Within MS-PBEl, Pt₂K₄TeSe₃ (space group Cm, monoclinic) is found to have a ΔH_mix relative to K₂PtTe₂ (Immm) and K₂PtSe₂ (Immm) of 10.38 meV atom⁻¹.